We ran RPBE at r²SCAN's lattice on the point defect N(O) in ZrHfO4 (Pc) (polar orthorhombic phase, alternating Hf and Zr (001) planes, -1 charge state, 4-fold coordinated O site, C1 symmetry) and found that its average distance between the defect N atom and 2 neighboring Hf atoms is 2.130 Å. We ran r²SCAN+rVV10 on tetragonal (P42/nmc) ZrO2 co-doped with 6.25 at.% Ba and 6.25 at.% Mo (cation basis) (no applied stress, one SQS realization with cell contents Zr28Ba2Mo2O64) (remark: the tetragonal cell is distorted, and is tetragonal only on average) and found that its mass density is 6.020 g cm⁻³ and its effective polar phonon frequency is 222 cm-1. We ran HSE06-D3(BJ)//r²SCAN+rVV10 on the etch step (*O)2(*S)SiF + CH3F(g) → (*O)2SiF2 + *S(CH3) (CH3F breaking the Si-S back bond; S in place of one of the site's O neighbours) on α-cristobalite SiO2(101) surface with 4.9 single silanols/nm² (simulation box with 1.63 nm² in-plane area) (remark: not checked against measurements) and found that its E_ads of the reactant (negative if bound) is -0.37 eV and its energy change on forming the product from the separated reactants at the most favourable site identified is -0.54 eV. We ran r²SCAN + SOC + Boltzmann transport with a constant mean free path on NiWP2 (P63/mmc) (r2SCAN-optimized geometry) (remark: the same calculation in r2SCAN missed its lab check) and found that its Hall carrier density at 295 K from the absolute value of the average Hall coefficient is 3.22 ×10²² cm⁻³ and its Hall mobility at 295 K divided by the mean free path in nm is 0.886 cm2/V·s. We ran DD-r²SCAN on Al(Hf)-N(O) in m-HfO2 (ground-state structure at each charge state q) (remark: the pair may not be bound; not checked against measurements) and found that its relaxation volume at charge -2, Fermi level at the top of the valence band is 1.4 Å^3, its relaxation volume for q = -2, EF at the CBM is -1.1 Å^3, its rate of change of the formation energy with equibiaxial tensile strain in (001), charge -2, Fermi level at the top of the valence band is 74 meV/% and its strain derivative of the defect formation energy under uniaxial tension along [100], charge state -2, Fermi level at the VBM is -97 meV/%. When electron-impact ion-pair formation from gas-phase HfCl4(CO) giving HfCl3(CO)⁺ and Cl⁻ is calculated with PBE0-D3(BJ)//ωB97X-D3(BJ) (remark: not checked against measurements), the 0 K thermochemical threshold energy is 8.26 eV. When an O atom (bonded to 2 In and 1 Zn; to 3 In and 1 Zn without the defect; 2.92 Å from the defect) at interstitial H (charge -1; as a hydroxyl; nearest metals In at 2.6 Å, Zn at 2.7 Å, In at 2.7 Å, Ga at 3.0 Å and Ga at 3.1 Å) in amorphous InGaZnO4 of low density (4.75 g/cm³) is calculated with LAK on r²SCAN geometries (remark: such values missed their lab check; a learned potential made the glass; metals trap two of the electrons, and in HSE06 such forms are almost never as stable as charge +1; the sign means little, as η is near 1), the NQCC C_Q for ¹⁷O is 4.35 MHz. We ran transition-state theory on ωB97M-V//r²SCAN+rVV10 on the reaction Mo(CO)6 → MoC6O6* (in which the surface's Si-N bond parts) on F/NH-terminated amorphous Si3N4 (4.3 F nm⁻², 4.3 NH nm⁻²) (in-plane cell area 1.16 nm², pressure of the gas 10 Pa) (remark: r2SCAN+rVV10 missed its lab check on sticking probabilities; its edge-sharing tetrahedra may be unusually reactive; one patch of a glass that a learned potential made; the slab has a lower form; with estimated vibrations) and found that its log10(k/s⁻¹) from the adsorbed state at 250 °C is -8.9. When a neutral B atom interacting with a neutral Cd atom in vacuum (lowest-energy electronic state found) is calculated with scalar-relativistic r²SCAN, the energy of the next electron configuration found above the lowest at 0.7 Å separation is 0.17 eV, the energy of the next electron configuration found above the lowest at 0.8 Å separation is 0.02 eV, the energy of the next electron configuration found above the lowest at 0.9 Å separation is 0.14 eV, the energy of the next electron configuration found above the lowest at 1 Å separation is 0.28 eV, the energy of the next electron configuration found above the lowest at 1.1 Å separation is 0.38 eV and the energy of the next electron configuration found above the lowest at 1.2 Å separation is 0.42 eV. We ran transition-state theory on r²SCAN+rVV10 on the reaction Ru(tmm)(CO)3 → Ru(tmm)(CO)2* + CO* (Ru(tmm)(CO)3 = tricarbonyl(trimethylenemethane)ruthenium) at a full inhibitor layer of hexanethiol (bound by HexSH → C6H13S* + ½ H2; 5.6 per nm²) on clean TiN(100) (in-plane cell area 1.78 nm², pressure of the gas 10 Pa) (remark: not checked against measurements; from a constrained structure, not a true saddle; its electronic state is in doubt; other bonds change too; the final products' energy is unknown; with estimated vibrations) and found that its log10 of the net rate per site in s⁻¹ at 150 °C, ignoring competing reactions is -84.8, its log10 of the net rate per site in s⁻¹ at 250 °C, ignoring competing reactions is -69.1 and its log10 of the net rate per site in s⁻¹ at 350 °C, ignoring competing reactions is -58.4. We ran RPBE at r²SCAN's lattice on interstitial C next to interstitial H in 4H-SiC (P63mc) (4H polytype, charge 0, Cs symmetry) and found that its C–H bond length at the defect is 1.107 Å. When W on Li's site in ferroelectric LiTaO3 (R3c) is calculated with HSE06 (remark: spin-orbit coupling matters here, and is left out; less sure for a partly filled d or f shell; an unsure finite-size correction; the host's gap is unsure), the transition level ε(4+/5+) measured from the VBM is 3.23 eV and the transition level ε(4+/5+) measured down from the CBM is 2.26 eV. When gaseous [(Cu(iPr-amd))2]⁺ (doublet, cation of: (N,N'-diisopropylacetamidinato)copper dimer) is calculated with ωB97X-D3(BJ), the least positive Hirshfeld charge at a single Cu center is 0.49 e, the maximum Hirshfeld partial charge among the Cu atoms is 0.50 e, the Hirshfeld charge on each N,N'-diisopropylacetamidinato ligand is 0.00 e, the minimum Hirshfeld atomic spin population ρs(Cu) is 0.41, the most positive spin population of an individual copper atom from Hirshfeld analysis is 0.42 and the Hirshfeld spin population on each N,N'-diisopropylacetamidinato ligand is 0.09. We ran ωB97M-V without VV10//ωB97X-D3(BJ) on gaseous TaFCl3 (name: trichlorofluorotantalum) (remark: not checked against measurements) and found that its rotationally averaged electronic polarisability in the static limit is 12.4 Å^3. When lone Rh atom on a substrate-free pristine 1H-MoSe2 single layer (TS for passing through the sheet) is calculated with r²SCAN+rVV10, the distance from the sheet's mid-plane is 0.41 Å, the q_Bader(Rh) is -0.07 e, the Hirshfeld spin moment of Rh is 0.25 μ_B, the net spin magnetization is 1 μ_B, the minimum Rh–Se distance is 2.37 Å and the minimum Rh–Mo distance is 2.39 Å. We ran r²SCAN+rVV10 on (tert-butyl)phosphine adsorbed on Si(100)-(2×1), with one Cl on each dimer atom (1.18 nm² cell) (remark: not checked against measurements) and found that its molecular E_ads, negative for exothermic adsorption is -0.29 eV. We ran HSE06 on r²SCAN geometries on a Zn atom (bonded to 4 O at 1.97 to 2.00 Å) in amorphous Ga-Zn oxide (Ga:Zn = 1:5) (defect-free, quenched sample 1) (remark: such values missed their lab check; a learned potential made the glass) and found that its nuclear quadrupole coupling constant C_Q of ⁶⁷Zn is 11.3 MHz. We ran r²SCAN + Landauer transport on the Al-terminated θ-CuAl2(110) / L12 Al3Sc(111) junction (lowest layer listed first, 4 and 3 surface cells matched, strain within 2.1%, close-packed rows parallel) (remark: this method missed its lab check on sharp joins of pure metals; an idealized interface) and found that its AR is 1.79 fΩ m², its average electron reflection probability R from the lower CuAl2 side is 65.9 %, its ⟨R⟩ from the top Al3Sc side is 44.2 % and its Landauer conductance per unit area is 0.3075 ×10¹⁵ S/m². When the reaction Hf(py)2* + 4 F* → Hf vacancy + HfF4(py)2(g) (py = pyridine) at a top Hf atom (originally bonded to 6 F) on HfF4 (100) (periodic surface cell, 1.52 nm² in area) is calculated with ωB97M-V//r²SCAN+rVV10 (remark: not checked against measurements; a state may be metastable), the E_des of the etch product is 4.44 eV. When Si at the coincidence interface of Mo(110) with Ti-terminated TiN(111) (one solute atom per 0.98 nm², matched at 14:13 surface cells, rotated by 0.8°, TiN strained by 0.2% and -2.7%) is calculated with r2SCAN (remark: not checked against measurements; an idealized interface, with no sites tried inside the TiN), the free-surface segregation energy of a substitutional solute in molybdenum, segregated to the Mo fracture surface (negative if bound) is -1.17 eV. When P at the Σ13(431)[-111] symmetric tilt GB in bcc Mo (solute in place of Mo, solute density per area 0.99 nm⁻²) is calculated with PBEsol + Landauer transport (remark: the same calculation in r2SCAN missed its lab check on pure metals' clean boundaries; may not be converged), the ΔγGB (specific resistance change from the clean GB) is 0.080 fΩ m², the AR is 0.850 fΩ m², the 1 − T̄ (T̄ = mean electron transmission probability) is 51.1 % and the Landauer conductance per unit area is 0.6008 ×10¹⁵ S/m². We ran r²SCAN+rVV10//rev-vdW-DF2 on the reaction Co(CH2CHCH)* → Co* + CH2CHCH* on Si-terminated CoSi2(111) (remark: the same calculation in rev-vdW-DF2 missed its lab check; the barrier may be too low, as DFT didn't follow the whole path) and found that its Ea from the adsorbed reactant is 0.56 eV. We ran RPBE on the Σ39 (752)[-111] symmetric tilt grain boundary in bcc Nb (remark: the same calculation in r2SCAN missed its lab check) and found that its grain-boundary energy, γGB is 1.062 J m⁻². We ran scalar-relativistic r²SCAN on an isolated pair of neutral Ba and Ta atoms (lowest electronic state found, classical scattering by the repulsive part of the potential, by centre-of-mass energy) (remark: not checked against measurements) and found that its momentum-transfer cross section at 100 eV is 5.79 Å², its momentum-transfer cross section at 300 eV is 3.75 Å², its momentum-transfer cross section at 1000 eV is 2.15 Å² and its momentum-transfer cross section at 3000 eV is 1.21 Å². When the reaction N-H* + WF6 → N-WF5* + HF (first ligand exchange) on AlN(10-10) with Al-NH2 and N-H surface groups, one on each top Al and N atom (slab model with a 0.93 nm² lateral cell) is calculated with ωB97M-V//r²SCAN+rVV10 (remark: not checked against measurements; other bonds change too), the reactant adsorption energy (negative if bound) is -1.37 eV, the reaction energy from separated reactants to separated products is -1.14 eV, the ΔE_rxn from the separated reactants to the adsorbed products, prior to desorption is -1.59 eV and the desorption energy of the gaseous product is 0.45 eV. We ran ωB97X-D3(BJ) on gaseous Ni(EtCp)⁺ (triplet, cation of: (ethylcyclopentadienyl)nickel) (remark: a ground state's spin is unsure) and found that its stockholder (Hirshfeld) charge on Ni is 0.55 e, its sum of Hirshfeld atomic charges over the ethylcyclopentadienyl ligand is 0.45 e, its net Hirshfeld spin population at the Ni site is 1.34 and its Hirshfeld spin population on the ethylcyclopentadienyl ligand is 0.66. When the gas-phase reaction Mn(iPr-fmd)2 → Mn(iPr-fmd) + iPr-fmd (iPr-fmd: N,N'-diisopropylformamidinato) is calculated with a collision-limit estimate on ωB97M-V//PBE0-D3(BJ) (remark: not checked against measurements), the log10 of the upper-bound first-order rate constant (s⁻¹) in the high-pressure limit at 200 °C is -23.8, the log10 of the upper-bound first-order rate constant (s⁻¹) in the high-pressure limit at 300 °C is -15.9 and the log10 of the upper-bound first-order rate constant (s⁻¹) in the high-pressure limit at 400 °C is -10.4. We ran HSE06 on oxygen vacancy (V_O) in amorphous indium gallium zinc oxide with In:Ga:Zn = 3:2:1 (sample #7, 174 atoms) (remark: a learned potential made the glass; not checked against measurements; the RPA puts such levels lower in energy) and found that its (+2/0) charge transition level below the conduction band minimum, between the most stable site of each charge state is -0.17 eV. When adsorbed Al(CH3CH(CH2)CH3)2[MeC(NMe)2] on the aluminum/cobalt-terminated (110) surface of CoAl (Me-amd: N,N'-dimethylacetamidinate) is calculated with rev-vdW-DF2 (remark: the program warned about an electronic state), the adsorbate C–H bond length is 1.15 Å, the length of the longest C-N bond within the adsorbed species is 1.48 Å and the adsorbate Al–N bond length is 2.23 Å. When the point defect Ru(i) in Ta3N5 (Cmcm) is calculated with DD-RSH-CAM (remark: a lower state may be missing; less sure for a partly filled d or f shell; a charge may not be stable; an unsure finite-size correction; this method missed its lab check), the transition level ε(4+/5+) measured from the VBM is 0.17 eV and the transition level ε(4+/5+) measured down from the CBM is 2.13 eV. When gaseous HOBr (name: hypobromous acid) is calculated with ωB97X-D3(BJ), the stockholder (Hirshfeld) charge on O is -0.23 e, the stockholder (Hirshfeld) charge on H is 0.18 e and the stockholder (Hirshfeld) charge on Br is 0.05 e. When SiH2Cl2 adsorbed on Ni/Si-terminated NiSi(111) precovered with 0.6 iPr-dad per nm² (1.54 nm² cell, iPr-dad: 1,4-diisopropyl-1,4-diazabutadiene) is calculated with r²SCAN+rVV10//rev-vdW-DF2 (remark: the same calculation in rev-vdW-DF2 missed its lab check on clean surfaces), the adsorption energy (negative values indicate binding) is -0.47 eV.